{"compound": "Sc3Pd2Ga4", "space_group": "P-6, #174", "method": "rMS-RPBEl", "volume per atom [Å³/atom]": 17.7}
{"compound": "C14H24N2NiO15P4", "space_group": "C2/c, #15", "system": "(001) biaxial strain, ε = +2%", "method": "N12-SX", "net magnetization [μ_B/atom]": 0.03}
{"compound": "ZrTiIr6", "space_group": "Fm-3m", "method": "PET-MAD-S 1.6 (machine-learned potential)", "volume per atom [Å³/atom]": 14.9}
{"compound": "Ta2WSiC4", "space_group": "P3m1, #156", "system": "+2.25% biaxial strain in (0001), no Poisson relaxation", "method": "DFT-PBEsol", "theoretical bandgap [eV]": 0.00}
{"compound": "Sc3AlO", "space_group": "Pm-3m, #221", "system": "(111) biaxial strain, ε = -3%", "method": "MACE-MPA-0 (machine-learned potential)", "volume per atom [Å³/atom]": 16.2}
{"compound": "HfRhGa", "space_group": "P-62m, #189", "method": "hybrid DFT (HSE06)", "ΔHf [eV atom⁻¹]": -0.99}
{"compound": "Ba6As3P", "space_group": "Cm, #8", "method": "hybrid DFT (HSE06)", "theoretical minimum direct band gap [eV]": 0.937, "mh* (harmonic average over directions) [m_0]": 0.363}
{"compound": "hexagonal-diamond germanium", "space_group": "P63/mmc, #194", "system": "[0001], [1-100] shear strain component = +1.5%", "method": "DFT (r2SCAN)", "average distance from each atom to its closest neighbor [Å]": 2.448, "shortest Ge–X distance (X in the first shell) [Å]": 2.447, "longest Ge bond length in the first coordination shell [Å]": 2.468}
{"compound": "HfPSe", "space_group": "Immm, #71", "method": "PET-OMat-S (machine-learned potential)", "Hill-averaged shear modulus GH [GPa]": 62.81, "E_VRH [GPa]": 157.1, "Poisson's ratio (Voigt–Reuss–Hill average)": 0.250, "aggregate compressional wave velocity VP [km/s]": 4.747, "transverse elastic wave velocity in the polycrystal [km/s]": 2.740, "θD from the mean sound velocity [K]": 338.9}
{"compound": "La2Ni2Ag", "space_group": "Cmmm, #65", "method": "WC", "theoretical bandgap [eV]": 0.00}
{"compound": "Sr3Al3Si2SbO14", "space_group": "P321", "system": "+1.5% biaxial strain in the (0001) plane", "method": "hybrid DFT (HSE06)", "theoretical minimum direct band gap [eV]": 5.932, "strain energy per atom [meV per atom]": 3.214, "average in-plane stress (σxx + σyy)/2 (tensile > 0) [GPa]": 2.681}
{"compound": "CdCr2VO6", "space_group": "R3", "system": "R3 order with 100% unlike pairs", "method": "hybrid DFT (HSE06)", "maximum local spin moment [Bohr magnetons]": 2.913}